AgPt (space group P4/mmm), 3 + 3 superlattice / DFT (PBEsol) / volume: 16 Å³ per atom
Al4NPAs2 (space group Amm2), with the lattice vectors of Ga4NPAs2 / DFT (r2SCAN) / frequency of the lowest Γ-point optical mode (negative values denote imaginary frequencies): 71.16 1/cm
cubic CaZrF6 (space group Fm-3m), +2.4% biaxial strain in the (001) plane / MACE-MPA-0 (machine-learned potential) / E(ε) − E(0): 9.045 meV/atom / average in-plane stress (tensile positive): 2.781 GPa
ordered ZnSe0.75Te0.25 (space group P3m1) / SCAN / computed lowest direct band-gap energy E_dir: 0.897 eV